r²SCAN gives Zr3TiN4 [R-3m] a permittivity at 633 nm (ε1) of -13 and a permittivity at 633 nm (ε2) of 2.1.
r²SCAN gives Y2CuGe4 [Amm2, No. 38] a permittivity at 633 nm (ε1) of -1.1 and a permittivity at 633 nm (ε2) of 23.
r²SCAN predicts that TaV2Co5 [I4/mmm] has a permittivity at 633 nm (ε1) of 9.0 and a permittivity at 633 nm (ε2) of 29.
r²SCAN gives Cu15Zn4Ge [P4/mmm] a permittivity at 633 nm (ε1) of -15 and a permittivity at 633 nm (ε2) of 6.4.
r²SCAN predicts that Gd2Cu2Tl [Cmmm, No. 65] has a permittivity at 633 nm (ε1) of -1.7 and a permittivity at 633 nm (ε2) of 14.
r²SCAN gives YZr4Ir5 [P4/mmm, No. 123] a permittivity at 633 nm (ε1) of -1.9 and a permittivity at 633 nm (ε2) of 12.
r²SCAN predicts that TiNb2V [P4/mmm, No. 123] has a permittivity at 633 nm (ε1) of 0.79 and a permittivity at 633 nm (ε2) of 18.
r²SCAN predicts that YAu8Zn4 [I4/mmm] has a permittivity at 633 nm (ε1) of -19 and a permittivity at 633 nm (ε2) of 13.
r²SCAN gives CaZn4 [I4/mmm] a permittivity at 633 nm (ε1) of -17 and a permittivity at 633 nm (ε2) of 12.
r²SCAN predicts that BaRh5Sb2 [Immm, No. 71] has a permittivity at 633 nm (ε1) of -6.5 and a permittivity at 633 nm (ε2) of 22.
r²SCAN gives Sc3MgO [Cmcm, No. 63] a permittivity at 633 nm (ε1) of -3.3 and a permittivity at 633 nm (ε2) of 12.
r2SCAN+rVV10 predicts that PtSe [R-3m, No. 166] has a permittivity at 633 nm (ε1) of 2.8 and a permittivity at 633 nm (ε2) of 18.
r²SCAN predicts that V5Mo4Rh [P4/mmm] has a permittivity at 633 nm (ε1) of -6.4 and a permittivity at 633 nm (ε2) of 28.
r²SCAN gives LaYPd4Si4 [P4/mmm, No. 123] a permittivity at 633 nm (ε1) of -4.7 and a permittivity at 633 nm (ε2) of 9.6.
r²SCAN gives LaNi6As4 [P-6m2] a permittivity at 633 nm (ε1) of 2.6 and a permittivity at 633 nm (ε2) of 16.
r²SCAN gives Hf4GaSb [P4/mcc] a permittivity at 633 nm (ε1) of 5.5 and a permittivity at 633 nm (ε2) of 17.
r²SCAN predicts that Rh2AgZn3 [Cmmm, No. 65] has a permittivity at 633 nm (ε1) of -3.2 and a permittivity at 633 nm (ε2) of 19.
r²SCAN predicts that CaPd2Bi [Pmmn, No. 59] has a permittivity at 633 nm (ε1) of -0.62 and a permittivity at 633 nm (ε2) of 18.
r²SCAN predicts that SrCaRh2Zn [Imm2] has a permittivity at 633 nm (ε1) of -0.15 and a permittivity at 633 nm (ε2) of 13.
r²SCAN predicts that Y6CO5 [C2/m] has a permittivity at 633 nm (ε1) of -6.9 and a permittivity at 633 nm (ε2) of 1.3.
r²SCAN gives ZrCuSi [Pnma, No. 62] a permittivity at 633 nm (ε1) of 6.9 and a permittivity at 633 nm (ε2) of 19.
r²SCAN predicts that MgIn4 [I4/m, No. 87] has a permittivity at 633 nm (ε1) of -42 and a permittivity at 633 nm (ε2) of 15.
r²SCAN gives RbCoH3 [P6_3/mmc, No. 194] a permittivity at 633 nm (ε1) of 2.5 and a permittivity at 633 nm (ε2) of 0.70.
r2SCAN+rVV10 predicts that Ba3Cu2As4 [C2/m, No. 12] has a permittivity at 633 nm (ε1) of 9.5 and a permittivity at 633 nm (ε2) of 12.
r²SCAN gives MgCo2IrC [P4/mmm, No. 123] a permittivity at 633 nm (ε1) of -1.7 and a permittivity at 633 nm (ε2) of 25.
r²SCAN predicts that copper gallium diselenide [P3m1, No. 156] has a permittivity at 633 nm (ε1) of 10 and a permittivity at 633 nm (ε2) of 3.7.
r²SCAN predicts that CaLaIrCu [Amm2, No. 38] has a permittivity at 633 nm (ε1) of 3.2 and a permittivity at 633 nm (ε2) of 19.
r²SCAN gives Mg2Pt9Cu [P4/mmm] a permittivity at 633 nm (ε1) of -16 and a permittivity at 633 nm (ε2) of 21.
r²SCAN predicts that Nb5Ru6In [P2/m, No. 10] has a permittivity at 633 nm (ε1) of 13 and a permittivity at 633 nm (ε2) of 32.
r²SCAN predicts that PdGeBi [C2/m] has a permittivity at 633 nm (ε1) of -6.8 and a permittivity at 633 nm (ε2) of 29.
r2SCAN+rVV10 gives Y4AuTe3 [Cmmm, No. 65] a permittivity at 633 nm (ε1) of 3.1 and a permittivity at 633 nm (ε2) of 7.6.
r²SCAN predicts that TiNi7Sb2As2 [I4/mmm, No. 139] has a permittivity at 633 nm (ε1) of -9.4 and a permittivity at 633 nm (ε2) of 23.